DFT results

Ag2CdSiS4 (space group Pmn21), -2.4% biaxial strain in the (010) plane by PBEsol (remark: without LO-TO splitting) → top zone-centre optical mode 520 cm⁻¹
Al3GaSe2S2 (space group Pm) by r2SCAN+D3(BJ) → cell volume per atom 23.3 Å³/atom